Computed values

formula, space group, system, method, remark, result
SnCdS₂, #166, -, DFT (LDA), -, V/N 21.4 Å³/atom
MgHgTe₂, #160, -, DFT-r2SCAN, -, V/N 34.6 Å³/atom
Ag₂Li₂OI₂, #139, -, DFT-PBEsol, -, formation energy -0.85 eV/atom
VSnSe4, -, sheet, DFT-PBEsol, doubtful, average DOS within approximately ±0.2 eV of the Fermi level 0.465 states/eV per atom; spin polarization around the Fermi energy 45.96 %; largest local spin magnetic moment μ_spin 0.822 Bohr magnetons
Ca2PbF6, P-3m1, -, DFT-PBE, -, a 4.014 Å; c-axis lattice parameter 9.836 Å; mass per unit volume 4.855 g/cc; ⟨dNN⟩ 2.386 Å; shortest center-to-vertex distance in the Pb coordination polyhedron 2.522 Å; d_max from Pb to its first coordination shell 2.632 Å
Al2PSb, P-4m2, -, DFT-PBEsol, -, V/N 24.6 Å³/atom
Cs₄HfSnCl₁₂, #166, -1.5% biaxial strain in the (10-10) plane, DFT (LDA), -, V/N 27.0 Å³/atom
MgZn₃S₃Te, #156, +1.5% uniaxial strain along [11-20], DFT-HSE06, -, "calculated direct gap Eg,dir 1.300 eV"
Ti₄Si₃Ge, #10, +1.2% biaxial strain in the (001) plane, DFT-r2SCAN, -, calculated VBM–CBM gap 0.00 eV
Ta₂VNb₃C₆, #12, +0.75% biaxial strain in the (100) plane, DFT-r2SCAN, -, d_max from V to its first coordination shell 2.197 Å; ε⊥ (normal to the (100) plane) -0.287 %
BiSbO₄ (bismuth antimonate), #65, -, DFT (LDA), -, "calculated direct gap Eg,dir 1.605 eV"
NaAg4As2, R-3m, -, SevenNet-0 (machine-learned potential), without LO-TO splitting, highest-frequency Γ mode without LO–TO splitting 145 cm⁻¹
TiPtSi, #216, -, DFT-PBEsol, -, formation energy -0.99 eV/atom
HfZrTi₂Si₈, #38, +2% biaxial strain in the (001) plane, SCAN, -, average DOS within approximately ±0.4 eV of the Fermi level 0.269 states/eV per atom
Ge₂Ga₂S₅, #164, -, DFT (LDA), -, V/N 18.2 Å³/atom
Li₂LuInI₆, #225, -, DFT-HSE06, -, "calculated direct gap Eg,dir 2.889 eV"